Computed values

niobium diselenide in P63/mmc, W_Nb defect (site 1 of 2), W doping level: 25% by r2SCAN+rVV10 -> lattice parameter along the a axis 3.444 angstrom, unit-cell parameter c 25.10 angstrom, mean distance between the dopant and its 6 nearest neighbours 2.558 angstrom, relative change in volume per atom -1.879 %
Sr3CoRh2Ir3Ge6 in F222 by r²SCAN -> volume 18.8 Å³/atom